Computed values

[ωB97M-V//ωB97X-D3(BJ)] the gas-phase ion-pair formation e⁻ + CFBr2I → CFBr2⁺ + I⁻ + e⁻ (remark: not checked against measurements): thermochemical threshold energy at 0 K = 6.83 eV
[B2GP-PLYP-D3(BJ)//ωB97X-D3(BJ)] gas-phase dissociative electron attachment e⁻ + EtSH → CH2CH2SH + H⁻, parent molecule: ethanethiol (remark: not checked against measurements): thermochemical threshold energy at 0 K = 3.67 eV
[CCSD(T)//ωB97X-D3(BJ)] gas-phase dissociative ionization e⁻ + ZnH(OMe) → Zn(OMe) + H⁺ + 2 e⁻ (remark: not checked against measurements): thermochemical threshold energy at 0 K = 17.07 eV
[ωB97M-V//ωB97X-D3(BJ)] the gas-phase dissociative electron attachment e⁻ + CFBr3 → CFBr2 + Br⁻ (remark: not checked against measurements): thermochemical threshold energy at 0 K = -0.75 eV
[PBE0-D3(BJ)//ωB97X-D3(BJ)] gas-phase dissociative ionization e⁻ + Hf(MeCp)2Me → Hf(MeCp)Me + MeCp⁺ + 2 e⁻ (remark: not checked against measurements; a ground state's spin is unsure): thermochemical threshold energy at 0 K = 12.57 eV
[B2GP-PLYP-D3(BJ)//ωB97X-D3(BJ)] gas-phase ion-pair formation e⁻ + AlF3(NHMe2) → AlF2(NHMe2)⁺ + F⁻ + e⁻ (remark: not checked against measurements): thermochemical threshold energy at 0 K = 9.76 eV
[ωB97M-V//ωB97X-D3(BJ)] the gas-phase dissociative ionization e⁻ + SbH2(NEtMe) → SbH2 + NEtMe⁺ (rearranged) + 2 e⁻ (remark: not checked against measurements): thermochemical threshold energy at 0 K = 7.17 eV
[ωB97M-V//ωB97X-D3(BJ)] gas-phase negative ion formation via e⁻ + TaI3 → TaI2 + I⁻ (remark: not checked against measurements; a ground state's spin is unsure): thermochemical threshold energy at 0 K = 0.38 eV
[PBE0-D3(BJ)//ωB97X-D3(BJ)] gas-phase electron–GaF2(OH) collision process yielding the GaF(OH)⁺ fragment ion, a neutral F atom and 2 free electrons (remark: not checked against measurements): thermochemical threshold energy at 0 K = 13.57 eV
[r²SCAN-D4//ωB97X-D3(BJ)] gas-phase dissociative ionization e⁻ + TaF5(NMe3) → TaF4(NMe3) + F⁺ + 2 e⁻ (remark: not checked against measurements): thermochemical threshold energy at 0 K = 23.88 eV
[B2GP-PLYP-D3(BJ)//ωB97X-D3(BJ)] gas-phase dissociative ionization e⁻ + Mg(OH)(OEt) → Mg(OEt) + OH⁺ + 2 e⁻ (remark: not checked against measurements): thermochemical threshold energy at 0 K = 17.52 eV
[ωB97M-V//ωB97X-D3(BJ)] NH2⁻ formation from gaseous WF2(NH2) by electron-induced ion-pair dissociation, leaving WF2⁺ (remark: not checked against measurements; a ground state's spin is unsure): thermochemical threshold energy at 0 K = 11.81 eV
[r²SCAN-D4//ωB97X-D3(BJ)] gas-phase DEA pathway of Nb(NH2)2 with Nb(NH2)⁻ as the ionic fragment and NH2 as the neutral fragment (remark: not checked against measurements): thermochemical threshold energy at 0 K = 3.45 eV
[ωB97M-V//ωB97X-D3(BJ)] gas-phase dissociative electron attachment e⁻ + Rh(iPr-amd)(CO) → Rh(CO)⁻ + iPr-amd, iPr-amd: N,N'-diisopropylacetamidinato (remark: not checked against measurements): thermochemical threshold energy at 0 K = 2.29 eV
[r²SCAN-D4//ωB97X-D3(BJ)] gas-phase dissociative electron attachment e⁻ + InMePh → InMe + Ph⁻ (remark: not checked against measurements): thermochemical threshold energy at 0 K = 0.63 eV
[ωB97M-V//ωB97X-D3(BJ)] gas-phase dissociative ionization e⁻ + SiF(NMe2)3 → Si(NMe2)3⁺ + F + 2 e⁻ (remark: not checked against measurements): thermochemical threshold energy at 0 K = 11.86 eV
[PBE0-D3(BJ)//ωB97X-D3(BJ)] F⁺ fragment ion production via e⁻ + HfF4(OH2) → HfF3(OH2) + F⁺ + 2e⁻ in the gas phase (remark: not checked against measurements): thermochemical threshold energy at 0 K = 24.25 eV
[r²SCAN-D4//ωB97X-D3(BJ)] gas-phase electron–BiCl3 collision process yielding the BiCl2⁺ fragment ion, a neutral Cl atom and 2 free electrons (remark: not checked against measurements): thermochemical threshold energy at 0 K = 11.48 eV
[B2GP-PLYP-D3(BJ)//ωB97X-D3(BJ)] dissociative electron attachment to gas-phase InHBr yielding InBr⁻ + H (remark: not checked against measurements): thermochemical threshold energy at 0 K = 0.16 eV
[PBE0-D3(BJ)//ωB97X-D3(BJ)] gas-phase dissociative electron attachment e⁻ + Hf(NH2)(NMe2)3 → Hf(NH2)(NMe2)2⁻ + NMe2 (remark: not checked against measurements): thermochemical threshold energy at 0 K = 3.79 eV
[ωB97M-V//ωB97X-D3(BJ)] gas-phase dissociative ionization e⁻ + Ir(acac) → Ir⁺ + acac + 2 e⁻, acac: acetylacetonato (remark: not checked against measurements; includes a large, rough spin-orbit shift; a ground state's spin is unsure): thermochemical threshold energy at 0 K = 11.96 eV
[B2GP-PLYP-D3(BJ)//ωB97X-D3(BJ)] Cl⁺ fragment ion production via e⁻ + ICl3 → ICl2 + Cl⁺ + 2e⁻ in the gas phase (remark: not checked against measurements): thermochemical threshold energy at 0 K = 14.41 eV
[PBE0-D3(BJ)//ωB97X-D3(BJ)] the gas-phase dissociative electron attachment e⁻ + TaCl4(OMe) → TaCl4 + OCH3⁻ (remark: not checked against measurements): thermochemical threshold energy at 0 K = 2.55 eV
[ωB97M-V//ωB97X-D3(BJ)] gas-phase negative ion formation via e⁻ + TeOBr2 → TeBr2 + O⁻ (remark: not checked against measurements): thermochemical threshold energy at 0 K = 1.92 eV